Calculated properties

r²SCAN run on Au2Pt (No. 139), neutral Pt self-interstitial, 27 atoms/cell (remark: doubtful) finished: density of states within about 0.4 eV of the Fermi level = 0.490 states/eV per atom
LAK run on AlAsBaO8P (No. 156) finished: density of states within about 0.4 eV of the Fermi level = 0.528 states/eV per atom
r²SCAN+D4 run on La3BiSe2 (P-3m1) finished: density of states within about 0.4 eV of the Fermi level = 0.504 states/eV per atom
HSE run on B11 TiAu (P4/nmm), Cd substituting for Ti, 1 in 16 finished: density of states within about 0.4 eV of the Fermi level = 0.452 states/eV per atom